Calculated properties

| formula | symmetry | system | measured | method | remark | result |
|---|---|---|---|---|---|---|
| COSe | R3m | constrained to the COS lattice | - | vdW-DF2 | - | B_0 16 GPa |
| Y3Co3Sn | Cmcm | - | - | PBEsol | - | lowest optical-branch frequency at the BZ center (negative for an imaginary mode) 47.02 cm^-1 |
| C5H4Br2OS2 | C2/c | under 3 GPa pressure | - | r²SCAN+D3(BJ) | without LO-TO splitting | maximum zone-center phonon frequency (no LO-TO splitting) 3221 cm^-1 |
| CsKNa2Mg4P4 | I4mm | - | - | PBE0 | - | computed minimum direct energy gap 2.605 eV |
| PbS | P63mc | -1% biaxial strain in the (0001) plane | unstrained PbS (halite, Fm-3m): electron mass = 0.16 m_e (density-of-states) | rev-vdW-DF2 | doubtful: the gap is so narrow that the bands may be inverted | electron effective mass m* 0.14 m_e |
| K2TaNbO6 | Cm | +2% uniaxial strain parallel to [001] | - | PBEsol | doubtful | hole eff. mass (directional harmonic avg.) 1.541 m_e |
| Nb4TiC4 | I4/m | - | - | r2SCAN | - | crystal density 7.029 g/cm³; mean nearest-neighbour (NN) spacing 2.094 Å; length of lattice vector a 7.020 Å; c 4.482 Å; mean distance d_avg of the 4 nearest atoms from the Ti site 2.181 Å |
| Ir7NiGe4 | C2/m | - | - | SevenNet-l3i5 (machine-learned potential) | - | G_VRH 55.64 GPa; Hill Young's modulus E_H 155.0 GPa; Poisson's ratio (Voigt–Reuss–Hill average) 0.393; longitudinal sound speed in the polycrystalline material 4.423 km/s; S-wave velocity of the polycrystalline material 1.855 km/s; Debye temperature from elastic constants 256.1 K |
| FeCo2Ni9 | P4/mmm | - | - | PBEsol | - | B_0 234 GPa |
| YClAt2 | R3m | constrained to the LaClAt2 lattice | - | r²SCAN+rVV10 | doubtful | electron effective mass m* 0.80 m_e |
| Co3Ni2Cu2 | R3m | under 9 GPa pressure | - | PBEsol | - | computed E_g 0.00 eV |
| CaRh2 | Fd-3m | - | - | BLYP | without LO-TO splitting | maximum zone-center phonon frequency (no LO-TO splitting) 249 cm^-1 |